## tetragonal SrPt₂Si₂ in I4/mmm, no. 139
r2SCAN meta-GGA results
E_form: -0.9 eV per atom

## tetragonal SnBrF₃ in I4mm, no. 107
rev-vdW-DF2 results
density ρ: 3.93 g cm⁻³
energy above the convex hull of competing phases: 12 meV per atom

## trigonal Hg₂CdSbF₆ in P-31m, no. 162
r2SCAN+rVV10 results
lowest plasma energy E_p over electric-field directions: 0.07 eV
solar absorptance α_s (flat surface): 43 %
quasi-static Q_LSPR (−ε_1/ε_2) at 633 nm: 1.88
reflectivity at 633 nm: 56 %

## rhombohedral ordered K₀.₇₅Na₀.₂₅F in R-3m, no. 166
r2SCAN meta-GGA results
density ρ: 2.63 g cm⁻³
energy above the convex hull of competing phases: 56 meV per atom
cohesive energy: 3.77 eV per atom

## rhombohedral β-CuSCN
HSE06, on the structure from r2SCAN, of the electrons alone, at long wavelengths results
HSE06-calculated refractive-index anisotropy Δn: 0.463
n_HSE06: 2.006

## tetragonal Ba₂CdPtO₄ in P4/mmm, no. 123
r2SCAN meta-GGA results
magnetic moment: 0.0 Bohr magnetons per atom

## orthorhombic Li₂IrH in Immm, no. 71
r2SCAN meta-GGA results
magnetic moment: 0.0 Bohr magnetons per atom

## cubic ScH in F-43m, no. 216
r2SCAN+rVV10 results
maximum local moment m_max: 0.04 μ_B
saturation magnetization: 0.06 T
absolute spin polarisation at the Fermi level: 74 %
E(lowest non-FM order) − E(FM): 6 meV per magnetic atom